DFT results

Cs₃HClF [No. 11] by r2SCAN+rVV10 shifted to the HSE06 gap -> refractive index at long wavelengths 1.62, electronic permittivity 2.63, refractive index at 589 nm 1.65, birefringence at long wavelengths 0.004, birefringence at 589 nm 0.006, Abbe number 30
Mg₂TiGeN₄ [No. 31] by r2SCAN shifted to the HSE06 gap -> refractive index at long wavelengths 2.25, electronic permittivity 5.04, refractive index at 589 nm 2.32, birefringence at long wavelengths 0.080, birefringence at 589 nm 0.094, Abbe number 23
KHg₅Cl₁₁ [No. 12] by r2SCAN+rVV10 shifted to the HSE06 gap -> refractive index at long wavelengths 1.91, electronic permittivity 3.65, refractive index at 589 nm 1.96, birefringence at long wavelengths 0.257, birefringence at 589 nm 0.279, Abbe number 28
AgVCl₅ [No. 15] by r2SCAN+U+rVV10 shifted to the HSE06 gap -> refractive index at long wavelengths 1.96, electronic permittivity 3.85, refractive index at 589 nm 2.10, birefringence at long wavelengths 0.027, birefringence at 589 nm 0.155, onset of direct absorption at 1 per μm 1.68 eV
Rb₃AgSi₄ [No. 59] by r2SCAN shifted to the HSE06 gap -> refractive index at long wavelengths 2.73, electronic permittivity 7.44, refractive index at 589 nm 3.56, birefringence at long wavelengths 0.506, birefringence at 589 nm 1.467, onset of direct absorption at 1 per μm 1.94 eV
Tl₄CeS₄ [No. 12] by r2SCAN+rVV10 shifted to the HSE06 gap -> refractive index at long wavelengths 2.85, electronic permittivity 8.14, refractive index at 589 nm 3.29, birefringence at long wavelengths 0.056, birefringence at 589 nm 0.095, onset of direct absorption at 1 per μm 1.93 eV
InRuSbO₆ [No. 102] by r2SCAN shifted to the HSE06 gap -> refractive index at long wavelengths 2.26, electronic permittivity 5.12, refractive index at 589 nm 2.38, birefringence at long wavelengths 0.178, birefringence at 589 nm 0.213, onset of direct absorption at 1 per μm 2.53 eV
Na₂BaSr₂Sn₂ [No. 166] by r2SCAN shifted to the HSE06 gap -> refractive index at long wavelengths 3.64, electronic permittivity 13.2, refractive index at 589 nm 3.41, birefringence at long wavelengths 0.085, birefringence at 589 nm 1.067, onset of direct absorption at 1 per μm 1.04 eV